1. GaMe3 adsorbed on bare tetragonal W2N(001), of the β-Mo2N type, coverage 0.68 per nm², reacted: split into GaCH3 (on W) and 2 × CH3 (on W), 2 Ga-C bonds opened: rev-vdW-DF2 (remark: the same calculation in r2SCAN+rVV10 missed its lab check; the surface is metastable, as it has a lower form; other products may be lower) E_ads for reactive adsorption from the gas phase (negative if exothermic) -3.14 eV
2. reactant complex of the gas-phase protolysis MoO2(acac)2 + HCl → MoO2(acac)Cl + Hacac, singlet; Hacac: acetylacetone (enol), acac: acetylacetonate: PBE0-D3(BJ)//ωB97X-D3(BJ) (remark: not checked against measurements) relative enthalpy ΔH at 298 K (isolated reactants taken as zero) -34.3 kJ mol⁻¹
3. platinum dialuminide (Fm-3m, #225), fluorite structure, uniaxial compression along [110], other stress components relaxed: DFT (r2SCAN) (remark: not checked against measurements; approximate; only a few wavevectors were tested) soft-phonon-limited theoretical strength (true stress) 3.72 GPa, nominal compressive strain at the onset of instability 5.3 %
4. W on the Mo site at the (114)[1-10] symmetric tilt grain boundary in C11b MoSi2, Γ = 1/0.81 atoms/nm²: DFT (r2SCAN) (remark: not checked against measurements; the host has moments that may be an artifact; the fracture surfaces are metastable) Rice-Wang change in cleavage work per impurity atom (negative when embrittling), impurity left in place on cleavage 0.30 eV, segregation-induced change in ideal work of fracture per unit area, solute staying at its as-cleaved site 0.06 J/m², FS segregation energy of the solute from a substitutional site in bulk MoSi2, solute remaining at the site exposed by cleavage (negative = bound) 0.32 eV
5. Li-Zr co-doped wurtzite GaN with 8.33% Li and 16.7% Zr on the cation sites, zero pressure, one Ga36Zr8Li4N48 SQS: r2SCAN+rVV10 (remark: not checked against measurements) thickness-extensional coupling factor squared, k_t² 9.6 %
6. gas-phase ligand exchange Ru(dmpd)2 + AlCl3 → Ru(dmpd)Cl + Al(dmpd)Cl2, dmpd: 2,4-dimethylpentadienyl: ωB97X-D3(BJ) length of the reacting Ru–C bond in the first reactant 2.15 Å, Mayer bond order (MBO) of the reactive Ru–C bond in the first reactant 2.79, net charge on the Ru atom in reactant 1 by Hirshfeld partitioning 0.38 e, Al–Cl bond length (reacting bond, second reactant) 2.07 Å, Mayer bond index for the Al-Cl bond that reacts in the second reactant 1.27, Al Hirshfeld charge (reactant 2) 0.54 e
7. reaction Ni(CH2CHCH2)(Cp)* → Ni(Cp)* + CH2CHCH2* on Al/Ni-terminated NiAl(110) precovered with 22.4 Ni per nm², A = 0.94 nm²: rev-vdW-DF2 (remark: this method missed its lab check on clean surfaces' barriers; the surface itself rearranges; the layer rearranges into a higher form than its reference, and a lower one may exist; only an estimate, as no saddle converged) transition-state energy relative to the gas-phase reactant -2.97 eV
8. clean Au(111), band of the skeletal bend at N bonded to two Au and two C (mixed with the antisymmetric Au-N stretch of N bonded to two Au and two C; the lower in wavenumber of 2 such; one mode per cell) at the reacting site after the step SiMe3(NMe2) → SiMe3* + NMe2*, simulation cell of 1.2 nm²: r2SCAN+rVV10 (remark: such values missed their lab check in r2SCAN+rVV10; the real surface's full reconstruction is left out; the product may have lower forms) harmonic vibrational wavenumber ν̃ 378 1/cm, harmonic frequency ω of the deuterated analog (D for H) 332 1/cm
9. interstitial O atom near the interface of Al2SiO5 with GaN(0001), 0.4 Å into the amorphous Al2SiO5 from interface 2, the N face, (000-1), of GaN against Al2SiO5, bonded to 1 H + 1 N at charge 0, bonded to 2 Al at charge -2: hybrid DFT (HSE06) (remark: one site in one model; includes a wider rearrangement of the stack; the defect moves or rebonds away from this site; this method missed its lab check) (0/-2) charge transition level above the VBM of GaN 0.68 eV, EC − Et (0/-2, GaN) 2.53 eV, thermodynamic charge-state transition energy (0/-2) measured from the valence band top of amorphous Al2SiO5 1.62 eV, thermodynamic transition level (0/-2), energy below the conduction band minimum of amorphous Al2SiO5 4.10 eV
10. diamond cubic Si (Fd-3m), Zn on Si's site next to interstitial Cu, net spin 1 μB at charge 0 and 0 μB at charge -1: DD-r2SCAN (remark: such values missed their lab check) vertical emission energy for radiative electron capture at charge state 0 0.68 eV, vertical absorption energy for exciting an electron from the defect at charge -1 to the conduction band 0.87 eV, vertical optical emission energy, defect to valence band, charge -1 before capture 0.28 eV, vertical optical transition energy for hole ionization at q = 0 0.47 eV
11. nickel monosilicide (Pnma, #62), As_Si-H_i pair, MnP-structured host, 96-site supercell, separation 3.39 Å, disjoint first-neighbour shells, local environment of H: 3 Ni, 2 Si: DFT (r2SCAN) shortest H-Ni interatomic distance 1.67 Å
12. gas-phase reaction [Ca(OMe)2]2 → 2 Ca(OMe)2: PBE0-D3(BJ) (remark: not checked against measurements) reaction entropy at 298 K and 1 bar 169 J/(mol K)
13. cyclo[CH(CH2CH3)CH2CH2CH2CH2] adsorbed on Rh(100): r2SCAN+rVV10//rev-vdW-DF2 (remark: the same calculation in rev-vdW-DF2 missed its lab check) adsorption energy, with more negative values meaning stronger binding -1.12 eV, formation energy w.r.t. CH4(g) + H2(g) 4.15 eV
14. Al(CH3)2 adsorbed on Al/Co-terminated CoAl(110) precovered with 6.6 Cl per nm², 0.91 nm² cell: rev-vdW-DF2 r(Al–C) within the adsorbate 1.95 Å, r(C–H) within the adsorbate 1.10 Å
15. Al(C2H5)(acac) adsorbed on Al-terminated Ni2Al3(10-11), acac: acetylacetonate: rev-vdW-DF2 adsorbate net charge from Bader charge analysis -1.52 e, change in work function due to adsorption of one adsorbate per 1.93 nm² -0.16 eV, highest-frequency harmonic mode of the adsorbate 3058 1/cm
16. Si2H6* + Br* → SiH3SiH2* + HBr* on Si-terminated NbSi2(10-12) with a Br precoverage of 6.5 per nm², A = 1.53 nm²: harmonic transition-state theory on r2SCAN+rVV10//rev-vdW-DF2 (remark: the same calculation in rev-vdW-DF2 missed its lab check on clean surfaces' barriers; the surface itself rearranges; an adsorbed state may be short-lived; the barrier may be too high, as the path starts above the reactants' lowest state; the layer rearranges into a higher form than its reference, and a lower one may exist) base-10 logarithm of the per-site forward rate constant in s⁻¹ at 200 °C and unit coverages -11.4, base-10 logarithm of the per-site forward rate constant in s⁻¹ at 300 °C and unit coverages -7.4, base-10 logarithm of the per-site forward rate constant in s⁻¹ at 400 °C and unit coverages -4.5